First-principles data

## ScAlB3 (#63)
r2SCAN results
elastic constant (C44): 239 GPa
elastic constant (C55): 155 GPa
elastic constant (C66): 180 GPa

## Y2AgCuO4 (#187)
HSE06 results
calculated band gap: 3.41 eV

## Sr2Pt5Ge3 (Ibam)
r2SCAN results
formation energy: -0.82 eV/atom

## MgHfGa6 (P4/mmm)
r2SCAN results
quadrupole coupling size (Hf): 128 MHz
highest NQR line (Hf): 27.5 MHz

## Ba6Pt2NBr3 (C2/m)
r²SCAN+rVV10 results
states at the Fermi level: 0.44 per eV per atom

## La3SbI3 (#214)
r²SCAN+rVV10 results
interband ε2 (3 eV): 2.6
interband ε2 (5 eV): 3.9

## La3Co2Ge4 (#12)
r2SCAN results
nearest neighbours (Co–Ge): 2.34 Å
nearest neighbours (La–Co): 3.07 Å
nearest neighbours (La–Ge): 3.17 Å

## Rb2K2HgBi2 (R-3m)
r²SCAN+rVV10 results
formation energy: -0.47 eV/atom

## Ba3Mg2Bi2Sb2 (#12)
r²SCAN+rVV10 results
states at Fermi level with spin-orbit coupling: 0.15 per eV per atom

## Fr3CeF6 (C2/m)
r²SCAN+U results
formation energy: -3.48 eV/atom

## ScPt5B (#123)
r2SCAN results
plasma frequency: 5.25 eV
rms Fermi velocity: 5.85 ×10⁵ m/s
resistivity times mean free path: 11.5 ×10⁻¹⁶ Ω m²
lowest plasma frequency: 5.09 eV
highest plasma frequency: 5.33 eV
resistivity times mean free path along best axis: 10.9 ×10⁻¹⁶ Ω m²

## Ca3Ag2Sn3 (#63)
r2SCAN results
mean Bader basin volume (Ca): 15.5 Å³
mean Bader basin volume (Ag): 27.5 Å³
mean Bader basin volume (Sn): 35.9 Å³

## La2CoRhO6 (#14)
r²SCAN+U results
volume: 12.4 Å³/atom

## TlScS2 (#194)
r2SCAN results
electron mass (in the ab plane): 0.98 m_e
electron mass (along c): 1.7 m_e

## Cs3Sr2Cl7 (I4/mmm)
r²SCAN+rVV10 results
electron density of states mass: 0.45 m_e
effective density of conduction states at 300 K: 7.6e+18 per cm³
distance to the next conduction band: 0.53 eV
hole mass: 8.1 m_e
hole density of states mass: 7.8 m_e
effective density of valence states at 300 K: 5.5e+20 per cm³

## TiPdAg (#107)
r2SCAN results
volume: 16.0 Å³/atom

## Cs3LaSb2Te6 (#12), Sb-121 Mossbauer data
r²SCAN+rVV10 results
isomer shift against InSb (Sb): -7.23 mm/s
quadrupole coupling (Sb): 0.82 mm/s
field gradient Vzz (Sb): -1.87 ×10²¹ V/m²
field gradient's asymmetry (Sb): 0.01

## SrLa2O4 (#62)
r2SCAN results
hole mass (along b): 3.4 m_e
hole mass (along a): 4.8 m_e
hole mass (along c): 32 m_e

## MgHfNiRh (#216)
r2SCAN results
states at the Fermi level per eV per atom of its element (Hf 5d): 0.63
states at the Fermi level per eV per atom of its element (Ni 3d): 0.65
states at the Fermi level per eV per atom of its element (Rh 4d): 0.45

## Mg2Ga2Al3 (C2/m)
r2SCAN results
width of hyperbolic range: 0.00 eV
mean interband ε2 from 800 to 2500 nm: 55

## Rb2EuP2O7 (#15)
r2SCAN results
volume: 16.2 Å³/atom

## Y3Co2B2N3 (I4/mmm)
r2SCAN results
states at the Fermi level: 0.20 per eV per atom

## YNi2Ge2 (#139)
r2SCAN results
unscreened plasma energy of free electrons: 4.97 eV
least unscreened plasma energy over polarisations: 4.50 eV
sunlight absorbed by an opaque piece: 45 %
daylight through a 10 nm film: 40 %
mean interband ε2 from 800 to 2500 nm: 23

## BaAlSn (#187)
r2SCAN results
field gradient Vzz (Ba): 1.85 ×10²¹ V/m²
field gradient's asymmetry (Ba): 0.00
quadrupole coupling size (Ba): 10.6 MHz
highest NQR line (Ba): 5.29 MHz
field gradient Vzz (Al): -0.18 ×10²¹ V/m²
field gradient's asymmetry (Al): 0.00